| formula | space group | case | experimental value | functional | remark | result |
|---|---|---|---|---|---|---|
| Mg3PI3 | Pm | - | - | LDA | - | calculated lowest direct bandgap 2.324 eV |
| Ca2MgN2 | C2/m | - | - | r2SCAN | - | calculated lowest direct bandgap 0.630 eV |
| β-selenium dioxide | - | (001) biaxial strain, ε = +1.6% | - | PBE0 | - | calculated lowest direct bandgap 5.951 eV |
| trigonal Cd2MgSTe2 | P3m1, trigonal | - | - | HSE06 | - | calculated lowest direct bandgap 1.323 eV |
| rhombohedral AgSiAs | R3m, rhombohedral | - | - | LDA | - | calculated lowest direct bandgap 1.170 eV |
| triclinic Hg2InAlI4 | P1, triclinic | - | - | N12-SX | - | calculated lowest direct bandgap 2.311 eV |
| tetragonal silver aluminum telluride | I-42d, tetragonal | - | band gap = 2.35 eV (chalcopyrite) | HSEsol | - | calculated lowest direct bandgap 1.953 eV |
| SrSn4Se5 | Immm | -3% uniaxial strain along [010] | - | LAK | - | calculated lowest direct bandgap 0.426 eV |
| monoclinic Sn5GeAs6 | Cm, monoclinic | - | - | HISS | - | calculated lowest direct bandgap 0.754 eV |
| In4AlN5 | R3m | - | - | HISS | - | calculated lowest direct bandgap 1.769 eV; hole effective mass (harmonic mean over directions) 0.393 m_e |
| rhombohedral InGa3P3As | R3m, rhombohedral | in the InGa3P3Sb lattice | - | HSE12s | - | calculated lowest direct bandgap 0.790 eV |
| Al6P5As | C222 | at 3 GPa | - | MS2 | - | calculated lowest direct bandgap 1.864 eV |
| trigonal TlAlPAs | P3m1, trigonal | - | - | r2SCAN+rVV10+SOC | doubtful: the gap is so narrow that the bands may be crossed or inverted | calculated lowest direct bandgap 0.021 eV |
| cubic rubidium magnesium chloride | - | (110) biaxial strain, ε = +0.5% | - | DD-r2SCANH | - | calculated lowest direct bandgap 8.243 eV |
| In2Al3Sb5 | I-4m2 | at 1 GPa | - | CAM-B3LYP | - | calculated lowest direct bandgap 3.812 eV |
| tetragonal LiBaScAs2 | I-4m2, tetragonal | - | - | r2SCAN0 | - | calculated lowest direct bandgap 2.425 eV |
| K2CsI2Br | Immm | - | - | PBEsol+D3(BJ) | - | calculated lowest direct bandgap 3.508 eV |
| Li2TlAsBr6 | R-3 | - | - | RS-DDH | - | calculated lowest direct bandgap 3.826 eV |
| tetragonal magnesium boron nitride | P4/mmm, tetragonal | +2% biaxial (001) strain at constant perpendicular cell length | - | HSE06 | - | calculated lowest direct bandgap 1.373 eV |
| monoclinic Ba2CN2BrI | Cm, monoclinic | under 1.5 GPa pressure | - | HSE06 | - | calculated lowest direct bandgap 5.093 eV |
| GeSi5 | C2/m | on the lattice of SnSi5 | - | HSE06 | - | calculated lowest direct bandgap 1.270 eV |
| Ca2AlBiO6 | R3 | - | - | DSH | - | calculated lowest direct bandgap 4.762 eV |
| Zn4SSe3 | I-42m | - | - | MN15-L | - | calculated lowest direct bandgap 2.342 eV |
| hexagonal Ca3BSbO3 | P63/mmc, hexagonal | - | - | PBEsol | - | calculated lowest direct bandgap 2.401 eV |